Simulation summary

Calculations on a Si DB backed by three Si atoms near the Si(001)/SiO2 interface, interface model 3 (0.9 Å into the Si from interface 2) with HSE06 (remark: one site in one model; one charge is only metastable; this method failed its lab check) yield a transition level above valence band of Si (+1/0) of -0.12 eV.
Calculations on near-interface H interstitial in Si4O5N2/Si(001) (4.3 Å into the amorphous Si4O5N2 from interface 1, bonded to 1 N at charge +1, bonded to 1 Si at charge -1) with HSE06 (remark: one site in one model; this method missed its lab check) yield a transition level above valence band of Si (+1/-1) of 0.65 eV, a transition level below conduction band of Si (+1/-1) of 0.47 eV, a transition level above valence band of amorphous Si4O5N2 (+1/-1) of 3.01 eV and a transition level below conduction band of amorphous Si4O5N2 (+1/-1) of 2.99 eV.
With HSE06, we obtain for Si DB with Si_2O backbonding near the interface of HfO2/SiO2/Si(001) (0.5 Å into the Si from interface 4, the lower (001) face of Si against SiO2) (remark: one site in one model; this method failed its lab check) a transition level above valence band of Si (+1/0) of 0.24 eV and a transition level above valence band of Si (0/-1) of 1.09 eV.
Calculations on a missing Si atom close to the HfO2/Si(001) heterointerface (4.6 Å into the Si from interface 1, the upper (001) face of Si against HfO2, at a site bonded to 4 Si) with r2SCAN (remark: one site in one model; the defect moves or rebonds away from this site; not converged with the cell's size; the same calculation in HSE06 missed its lab check) yield a transition level above valence band of Si (0/-1) of 0.63 eV.
With TASK, we obtain for an N vacancy near the interface of Si3N4 on Si(111) (3.6 Å into the amorphous Si3N4 from interface 2, at a site bonded to 3 Si) (remark: one site in one model; one charge is only metastable; the glass itself may hold the carrier; includes a wider rearrangement of the stack; its rebonding leaves an atom further out short of a bond; not converged with the cell's size; the same calculation in HSE06 missed its lab check) a transition level above valence band of Si (+3/+1) of -0.59 eV and a transition level above valence band of Si (+1/-1) of 1.04 eV.
With TASK, we obtain for V_O near the Al2O3/Si(001) interface (2.8 Å into the amorphous Al2O3 from interface 1, the upper (001) face of Si against Al2O3, at a site bonded to 3 Al) (remark: one site in one model; a nearby site is lower; a lower state of another sort isn't counted; a lower structure may be missing; the same calculation in HSE06 missed its lab check) a transition level above valence band of Si (+2/0) of 0.85 eV.
With HISS, we obtain for an O vacancy near the interface of a Hf0.5Zr0.5O2 and SiO2 bilayer on Si(001), Hf0.5Zr0.5O2 outermost (0.4 Å into the amorphous SiO2 from interface 3, the second interface of SiO2 with Hf0.5Zr0.5O2, at a site bonded to 1 Hf + 1 Si + 1 Zr) (remark: one site in one model; one charge is only metastable; not converged with the cell's size; the same calculation in HSE06 missed its lab check) a transition level above valence band of Si (+2/0) of -0.01 eV and a transition level above valence band of Si (+1/0) of -1.10 eV.